{"formula": "NH₂/NH-terminated amorphous Si₃N₄ (4.3 NH₂/nm², 4.3 NH/nm²)", "case": "HfCl4 adsorbed on a full inhibitor layer of hexafluoroacetylacetone (enol) (bound by Hhfac + NH2* → C5HO2F6* + NH3; 1.7 per nm²), less one molecule per cell,, surface cell area 1.16 nm², p = 10 Pa", "xc": "transition-state theory on rev-vdW-DF2//r²SCAN+rVV10", "remark": "not checked against measurements; one patch of a glass that a learned potential made; the slab has a lower form; with estimated vibrations", "log10 of the equilibrium fractional coverage of the molecular (non-dissociated) precursor state at 250 °C, ignoring its reactions": 0.0}